{"formula": "orthorhombic magnesium germanium nitride (100) surface", "sg": "Pna2_1, no. 33", "case": "t_film = 13.9 Å", "xc": "PBE", "ionization energy [eV]": 4.8}
{"formula": "RuIrCo", "sg": "Imm2, no. 44", "xc": "MACE-MPA-0 (machine-learned potential)", "shear modulus (Hill average) [GPa]": 175.6, "Young's modulus (Hill average) [GPa]": 439.3, "Poisson's ratio (Hill average)": 0.251, "longitudinal speed of sound in a polycrystal [km/s]": 5.977, "transverse speed of sound in a polycrystal [km/s]": 3.449, "elastic Debye temperature [K]": 482.3}
{"formula": "C15 ZrZn2", "sg": "Fd-3m", "case": "Ta substituting for Zr, 1 in 8", "xc": "LAK", "remark": "doubtful", "density of states within about 0.4 eV of the Fermi level [states/eV per atom]": 0.842}
{"formula": "SiGe", "sg": "Cm, no. 8", "case": "V_Si (q = 0) defect (next to 2 Ge and 2 Si), 36-atom host supercell", "xc": "PBE", "calculated gap between filled and empty levels [eV]": 0.000}